DFT results

| compound | space group | method | result | experiment |
|---|---|---|---|---|
| cubic Al4SiC2 | Fd-3m | DFT-r2SCAN | density 2.73 g/cm³; energy above competing phases 87 meV/atom; cohesive energy 4.97 eV/atom | - |
| monoclinic LiNiO2 | C2/m | r²SCAN+U | density 4.84 g/cm³ | LiNiO2 (rhombohedral CsCl2I type, R-3m): density 4.81 g/cm³ |
| monoclinic CaLa2IrO6 | P21/c | DFT-r2SCAN | density 7.32 g/cm³; energy above competing phases 15 meV/atom; cohesive energy 6.21 eV/atom | - |
| orthorhombic CaSn2O4 | Imma | DFT-r2SCAN | density 5.27 g/cm³; energy above competing phases 119 meV/atom; cohesive energy 4.92 eV/atom | - |
| monoclinic TaMoO | C2 | DFT-r2SCAN | density 11.43 g/cm³; energy above competing phases 144 meV/atom; cohesive energy 6.88 eV/atom; states at Fermi level 0.42 per eV per atom | - |
| orthorhombic V3BO6 | Pnma | r²SCAN+U | density 4.46 g/cm³; energy above competing phases -3 meV/atom | - |
| trigonal SrMn3S4 | P3121 | DFT-r2SCAN | density 3.42 g/cm³; cohesive energy 4.31 eV/atom | - |
| Ti3Ni4Bi4 | I-42m | DFT-r2SCAN | density 9.36 g/cm³; energy above competing phases -9 meV/atom; cohesive energy 4.09 eV/atom | - |
| tetragonal Rh2VGe | I4/mmm | DFT-r2SCAN | density 10.02 g/cm³; energy above competing phases -16 meV/atom; cohesive energy 5.39 eV/atom; states at Fermi level 0.76 per eV per atom | - |
| monoclinic Sn2GeAs4 | C2/m | r²SCAN+rVV10 | density 5.41 g/cm³; energy above competing phases 38 meV/atom; cohesive energy 3.36 eV/atom | - |
| Sc2TiAl | Cmcm | DFT-r2SCAN | density 3.41 g/cm³; energy above competing phases 39 meV/atom; cohesive energy 4.34 eV/atom; states at Fermi level 0.79 per eV per atom | - |
| triclinic BiOS | P-1 | r²SCAN+rVV10 | density 7.19 g/cm³; energy above competing phases 52 meV/atom; cohesive energy 3.78 eV/atom | - |
| SrCaMoO5 | Pna21 | DFT-r2SCAN | density 4.73 g/cm³; cohesive energy 5.78 eV/atom | - |
| monoclinic MgNi2GeO5 | C2/m | r²SCAN+U | density 5.50 g/cm³ | - |
| rutile TiO2 | - | r²SCAN+rVV10 | density 4.28 g/cm³; cohesive energy 6.91 eV/atom | density 4.23 g/cm³ (rutile, natural mineral), cohesive energy 6.6 eV per atom (rutile) |
| 1T-VS2 | - | r²SCAN+D4 | density 3.59 g/cm³; energy above competing phases 30 meV/atom; states at Fermi level 0.14 per eV per atom | - |
| monoclinic MnIr2O5 | C2/c | r²SCAN+U | density 9.74 g/cm³; energy above competing phases 184 meV/atom; states at Fermi level 0.26 per eV per atom | - |
| orthorhombic HfW2O6 | Pbcn | DFT-r2SCAN | density 10.31 g/cm³; energy above competing phases 43 meV/atom; cohesive energy 7.00 eV/atom; states at Fermi level 0.11 per eV per atom | - |
| WCu3As4 | Cm | r²SCAN+rVV10 | density 8.46 g/cm³; energy above competing phases 44 meV/atom; cohesive energy 4.12 eV/atom; states at Fermi level 0.28 per eV per atom | - |
| tetragonal YZn4Ge2 | P42/mnm | DFT-r2SCAN | density 6.77 g/cm³; energy above competing phases 93 meV/atom; cohesive energy 2.80 eV/atom; states at Fermi level 0.19 per eV per atom | - |
| monoclinic LiCuMg3Ni3O8 | C2/m | r²SCAN+U | density 5.18 g/cm³; energy above competing phases 40 meV/atom; states at Fermi level 0.16 per eV per atom | - |
| monoclinic Ti4Ru3Cu3 | Pm | DFT-r2SCAN | density 8.31 g/cm³; energy above competing phases 8 meV/atom; cohesive energy 5.47 eV/atom; states at Fermi level 0.31 per eV per atom | - |
| tetragonal Mg5O3Se2 | P-42m | r²SCAN+rVV10 | density 3.28 g/cm³; cohesive energy 4.56 eV/atom | - |
| orthorhombic BeGa2Te2 | Ibam | r²SCAN+rVV10 | density 5.16 g/cm³; energy above competing phases 344 meV/atom; cohesive energy 3.00 eV/atom | - |